{"compound": "CeNb2O6", "space_group": "Pbcn", "method": "r²SCAN+U", "V/N [Å³/atom]": 13.1}